First-principles data

Task: estimate the r2SCAN ΔSCF on r2SCAN+rVV10 geometries result for a surface Mo atom (bonded to O and 10 Mo, and to F of the adsorbate; 1.1 Å below the adsorbate-free surface's top heavy atom) beside intact adsorbed HfF4 on Mo(110), with half a layer of O in threefold hollows (2×1) (coverage 0.89 per nm²) (remark: its lab check passed, but had no case like this).
Answer: Mo 3d5/2 core-level binding energy (CLBE, Fermi-level reference, aligned to one measured peak) 228.13 eV, Mo 3d5/2 core-level shift with respect to the substrate line 0.24 eV, Mo 3d5/2 CLS in the initial-state approximation, relative to the substrate peak 0.39 eV and final-state contribution to the Mo 3d5/2 core-level shift relative to the substrate peak -0.15 eV